With r2SCAN, we obtain for a Br-for-S substitution (site 3 of 4) in MoWS₂Te₂ [P3m1, No. 156] (25% Br) a theoretical ε(lowest unoccupied) − ε(highest occupied) of 0.000 eV. With PBEsol, we obtain for a Mg-for-In substitution (next to 4 As) in In₂GaPAs₂ [P3m1, No. 156] (1 in 8) a theoretical ε(lowest unoccupied) − ε(highest occupied) of 0.000 eV. Calculations on CsKPdBr₄ [Pmmm, No. 47] with B3LYP yield a theoretical ε(lowest unoccupied) − ε(highest occupied) of 3.070 eV. Calculations on a neutral P-on-Cl antisite in a sheet of WPCl (36-atom cell) with HSE06 yield a theoretical ε(lowest unoccupied) − ε(highest occupied) of 0.529 eV and a highest spin moment of any atom of 0.193 μ_B. With AM05, we obtain for a neutral N monovacancy in rock-salt ScN [Fm3̄m, No. 225] (32-atom cell) a theoretical ε(lowest unoccupied) − ε(highest occupied) of 0.000 eV. With LDA, we obtain for a neutral P monovacancy (next to 4 Ga) in InGaPAs [Cm, No. 8] (36-atom cell) a theoretical ε(lowest unoccupied) − ε(highest occupied) of 0.000 eV. With PBE+D3(BJ), we obtain for a N-for-S substitution (site 5 of 6) in WMoS₃Se [P3m1, No. 156] (1 in 18) a theoretical ε(lowest unoccupied) − ε(highest occupied) of 0.000 eV. With PBE+D3(BJ), we obtain for Ga₁₅FeSe₁₆ [P3m1, No. 156] a theoretical ε(lowest unoccupied) − ε(highest occupied) of 0.000 eV. Calculations on an Ir-for-Pd substitution in vacancy-ordered double perovskite Cs₂PdI₆ (1 in 4) with PBEsol yield a theoretical ε(lowest unoccupied) − ε(highest occupied) of 0.000 eV. Calculations on C substituting for N (site 1 of 2) in beta-Si3N4 [P63/m] (1 in 16) with PBE0@PBE yield a theoretical ε(lowest unoccupied) − ε(highest occupied) of 2.424 eV and a highest spin moment of any atom of 0.228 μ_B. With rev-vdW-DF2, we obtain for a Sb-for-W substitution (next to 4 Se, 2 Te and 2 W) in W₃MoSe₄Te₄ [Pm, No. 6] (1 in 6) a theoretical ε(lowest unoccupied) − ε(highest occupied) of 0.000 eV. With WC, we obtain for ordered Ga₀.₅Al₀.₅Sb [R3m, No. 160] a theoretical ε(lowest unoccupied) − ε(highest occupied) of 0.091 eV. Calculations on rock-salt SnTe [Fm-3m] with HSE06 yield a theoretical ε(lowest unoccupied) − ε(highest occupied) of 0.140 eV. Calculations on a neutral Ge monovacancy (site 3 of 3) in SnGe₅Se₆ [Pm, No. 6] (24-atom cell) with LDA yield a theoretical ε(lowest unoccupied) − ε(highest occupied) of 0.000 eV. Calculations on Se substituting for P in a sheet of Zn2PBr (25% Se) with PBEsol yield a theoretical ε(lowest unoccupied) − ε(highest occupied) of 0.000 eV. With PBE+U, we obtain for a Cd-for-Bi substitution (site 2 of 2) in Bi₂FeAlO₆ [R3, No. 146] (1 in 6) a theoretical ε(lowest unoccupied) − ε(highest occupied) of 0.000 eV. With PBEsol, we obtain for an Ag-for-Cu substitution in chalcopyrite CuGaSe₂ [I4̄2d, No. 122] (1 in 8) a theoretical ε(lowest unoccupied) − ε(highest occupied) of 0.091 eV. Calculations on a neutral Al vacancy in In3AlP2Sb2 [R3m] (32-atom cell) with PBEsol yield a theoretical ε(lowest unoccupied) − ε(highest occupied) of 0.000 eV. Calculations on a neutral Sb vacancy (next to 4 Al) in InAl2Sb3 [P3m1] (24-atom cell) with PBE (remark: doubtful: the moment doesn't fit the electron count, so bands are partly filled on this k-mesh) yield a theoretical ε(lowest unoccupied) − ε(highest occupied) of 0.000 eV. With HSE06@PBE, we obtain for a Se-for-I substitution (next to 2 I) in SbI₃Cl₈ [P1̄, No. 2] (8.33% Se) a theoretical ε(lowest unoccupied) − ε(highest occupied) of 0.780 eV, a net spin magnetisation per cell of 1 μ_B and a highest spin moment of any atom of 0.153 μ_B. Calculations on a neutral Ga monovacancy (site 3 of 3) in In₃Ga₃Al₂N₈ [P3m1, No. 156] (48-atom cell) with LDA (remark: doubtful: the moment doesn't fit the electron count, so bands are partly filled on this k-mesh) yield a theoretical ε(lowest unoccupied) − ε(highest occupied) of 0.000 eV. Calculations on CdSnPSb [R3m, No. 160] with PBE yield a theoretical ε(lowest unoccupied) − ε(highest occupied) of 0.000 eV and a theoretical widest gap in the density of states around E_F of 0.206 eV. With PBE+D3(BJ), we obtain for InGaAsSb [P3m1, No. 156] a theoretical ε(lowest unoccupied) − ε(highest occupied) of 0.000 eV. Calculations on a N-for-O substitution in CsIO₃ [R3m, No. 160] (1 in 27) with HSE06 yield a theoretical ε(lowest unoccupied) − ε(highest occupied) of 2.511 eV, a net spin magnetisation per cell of 1 μ_B and a highest spin moment of any atom of 0.587 μ_B.